Computed values

B2BaO6Po (space group R-3, No. 148)
functional: r2SCAN meta-GGA
effective mass of conduction electrons within the a–b plane: 0.70 m₀
electron effective mass along c: 1.4 m₀

CGe3Ti5 (space group P63/mcm, No. 193)
functional: r2SCAN meta-GGA
volume: 14.4 Å³/atom

Tl5SbS4Cl2 (space group Amm2), 121Sb Mössbauer spectrum
functional: r2SCAN+rVV10
antimony isomer shift referenced to InSb: 2.40 mm/s
Sb quadrupole interaction eQV_zz: 1.10 mm/s
electric field gradient Vzz at Sb: -2.51 ×10²¹ V/m²
antimony electric field gradient (EFG) asymmetry parameter: 0.36

Hf4Ti2C3Sb3 (space group C2/c), 121Sb Mössbauer spectrum
functional: r2SCAN meta-GGA
average Mössbauer isomer shift (IS) referenced to InSb: 0.33 mm/s

CuGaNbRh (space group F-43m, No. 216)
functional: r2SCAN meta-GGA
Bader partial charge averaged over Nb sites: 1.24 e
Bader partial charge averaged over Rh sites: -1.16 e
Bader partial charge averaged over Cu sites: -0.23 e
Bader partial charge averaged over Ga sites: 0.14 e

Al4Mg5Zn4 (space group I4/m, No. 87)
functional: r2SCAN meta-GGA
nearest-neighbour Zn–Al distance: 2.59 Å
nearest-neighbour Mg–Zn distance: 2.73 Å

C24H38Br2NiO2P2 (space group P-1, No. 2)
functional: r2SCAN+rVV10
mean Bader atomic volume of nickel: 15.6 Å³
mean Bader atomic volume of hydrogen: 6.6 Å³
mean Bader atomic volume of carbon: 10.1 Å³
mean Bader atomic volume of phosphorus: 10.0 Å³
mean Bader atomic volume of oxygen: 13.9 Å³
mean Bader atomic volume of bromine: 34.0 Å³

Cs3Ho2PrS6 (space group C2/m, No. 12)
functional: r2SCAN+rVV10
volume: 29.3 Å³/atom

Ni6RuV2 (space group C2/m, No. 12)
functional: r2SCAN meta-GGA
m(V): -0.21 μB
m(Ru): 0.36 μB

AgLa2Pt2 (space group P4/mbm, No. 127)
functional: r2SCAN meta-GGA
nearest-neighbour La–Pt distance: 2.94 Å
nearest-neighbour Pt–Ag distance: 3.08 Å

Ca2Cu6La (space group P6/mmm, No. 191)
functional: r2SCAN meta-GGA
plasma frequency: 4.67 eV
r.m.s. Fermi speed: 5.50 ×10⁵ m/s
λ × ρ0: 13.4 ×10⁻¹⁶ Ω m²
plasma frequency along the direction where it is lowest: 4.00 eV
max. plasma freq.: 4.97 eV
product of resistivity and electron mean free path along the most favourable axis: 12.4 ×10⁻¹⁶ Ω m²

C13H14O3 (space group P-1, No. 2)
functional: r2SCAN+rVV10 shifted to the HSE06 gap
direct-transition absorption onset at α = 1 × 10⁴ cm⁻¹: 4.17 eV
calculated absorption onset energy minus bandgap: 0.04 eV
direct-transition absorption onset at α = 10 × 10⁴ cm⁻¹: 4.38 eV
direct-transition absorption coefficient α(589 nm): 0.00 per μm
ideal solar cell efficiency η (thickness L = 0.5 μm, direct absorption): 0.0 %

ordered Sr0.5Ca0.5Ag2 (space group Imm2, No. 44)
functional: r2SCAN meta-GGA
plasma frequency: 4.76 eV
r.m.s. Fermi speed: 7.64 ×10⁵ m/s
λ × ρ0: 17.2 ×10⁻¹⁶ Ω m²
plasma frequency along the direction where it is lowest: 4.25 eV
max. plasma freq.: 5.30 eV
product of resistivity and electron mean free path along the most favourable axis: 14.0 ×10⁻¹⁶ Ω m²

F2O5Pa2Rb2 (space group I4/mmm, No. 139)
functional: r2SCAN shifted to the HSE06 gap
direct-transition absorption onset at α = 1 × 10⁴ cm⁻¹: 5.27 eV
calculated absorption onset energy minus bandgap: 0.55 eV
direct-transition absorption onset at α = 10 × 10⁴ cm⁻¹: 5.53 eV
direct-transition absorption coefficient α(589 nm): 0.00 per μm
ideal solar cell efficiency η (thickness L = 0.5 μm, direct absorption): 0.0 %

Ga2Ir3Zn (space group P4/mmm, No. 123)
functional: r2SCAN meta-GGA
number of electrons in occupied 4p states per Ga atom: 2.2
centroid of the occupied Ga 4p PDOS (EF = 0): -5.18 eV

Fe2Pt9Ti (space group P4/mmm, No. 123)
functional: r2SCAN meta-GGA
Ti-3d N(EF) per eV per Ti atom: 0.23
Fe-3d N(EF) per eV per Fe atom: 0.32
Pt-5d N(EF) per eV per Pt atom: 0.66

GaNSnY4 (space group Cmcm, No. 63)
functional: r2SCAN meta-GGA
interband ε2 at 0.5 eV: 21
interband ε2 at 0.75 eV: 27
interband ε2 at 1 eV: 26
interband ε2 at 1.25 eV: 23
interband ε2 at 1.5 eV: 24
interband ε2 at 2 eV: 14

AsMgRh (space group P-62m, No. 189)
functional: r2SCAN meta-GGA
unscreened free-electron (Drude) plasma energy: 4.17 eV
smallest eigenvalue of the unscreened plasma frequency tensor: 1.65 eV
first (lowest) plasmon energy: 18.55 eV
percentage of solar radiation absorbed by an opaque slab: 46 %
T_lum (film thickness 10 nm): 35 %
energy width ΔE of the hyperbolic window: 0.62 eV

NaPtPaS3 (space group Cmcm)
functional: r2SCAN with spin–orbit coupling
electronic band gap at the r2SCAN+SOC level: 0.46 eV

AuCrO8S2 (space group C2/m, No. 12)
functional: r2SCAN+U
S NQCC (absolute value): 2.98 MHz
S NQR frequency ν_NQR (highest line): 1.61 MHz

Fe4MnV (space group P2/c, No. 13)
functional: r2SCAN meta-GGA
E_f: 0.02 eV atom⁻¹

BaEu2O7Ti2 (space group I4/mmm, No. 139)
functional: r2SCAN meta-GGA
E_f: -3.39 eV atom⁻¹

HfIn6Mg5 (space group Immm, No. 71)
functional: r2SCAN meta-GGA
nearest-neighbour Hf–In distance: 3.10 Å
nearest-neighbour Mg–In distance: 3.11 Å
shortest Mg–Mg distance: 3.14 Å

PdRh2Zn3 (space group Cmmm, No. 65)
functional: r2SCAN meta-GGA
σ_abs/V for a small spherical nanoparticle in water at λ = 400–700 nm: 19 μm²/μm³
σ_abs/V for a small spherical nanoparticle in water at λ = 700–1350 nm: 7.0 μm²/μm³

BiTe8Tl4Y3 (space group R-3m, No. 166)
functional: r2SCAN+rVV10
number of electrons in occupied 6s states per Tl atom: 1.9
centroid of the occupied Tl 6s PDOS (E_VBM = 0): -5.39 eV
number of electrons in occupied 6p states per Tl atom: 1.1
number of electrons in occupied 4d states per Y atom: 1.8
number of electrons in occupied 6s states per Bi atom: 2.0
centroid of the occupied Bi 6s PDOS (E_VBM = 0): -11.43 eV

Pd8Sb (space group I4/mmm, No. 139)
functional: r2SCAN meta-GGA
elastic constant C11: 266 GPa
elastic constant C12: 106 GPa
elastic constant C13: 162 GPa
elastic constant C33: 199 GPa
elastic constant C44: 61.7 GPa
elastic constant C66: 8.9 GPa

C10H12MnN2O6 (space group C2/c, No. 15)
functional: r2SCAN+rVV10
maximum sphere-projected spin moment: 4.23 μB

C18H10CrO5 (space group P-1, No. 2)
functional: r2SCAN with spin–orbit coupling
VB spin splitting: 0.00 meV
linear spin-splitting coefficient for holes: 0.00 eV Å
energy separation of the spin-split conduction bands: 0.00 meV
spin-splitting parameter α of the conduction band: 0.00 eV Å

CaIr2SiTi (space group I-4m2, No. 119)
functional: r2SCAN meta-GGA
interband ε2 at 3 eV: 19
interband ε2 at 5 eV: 9.4

RuSc2Zn4 (space group P4/nmm, No. 129)
functional: r2SCAN meta-GGA
unscreened free-electron (Drude) plasma energy: 1.83 eV
smallest eigenvalue of the unscreened plasma frequency tensor: 1.72 eV
first (lowest) plasmon energy: 14.57 eV
percentage of solar radiation absorbed by an opaque slab: 43 %
T_lum (film thickness 10 nm): 19 %
energy width ΔE of the hyperbolic window: 0.00 eV

Yb2(C2O4)(HPO3)2·4H2O (space group P-1, No. 2)
functional: r2SCAN meta-GGA
magnetic moment: 0.03 Bohr magnetons per atom

Co2InY2 (space group Immm, No. 71)
functional: r2SCAN meta-GGA
E_f: -0.25 eV atom⁻¹